Q: What does hybrid DFT (HSE06) give for BaSrS6 (space group No. 7) (2 + 2 superlattice) (remark: doubtful: the cells may differ in a second way, such as a distortion that only some of them made, so their differences needn't come from the stated change)?
A: The mean nearest-neighbour (NN) distance of strontium for a coordination number of 9 is 3.230 angstrom.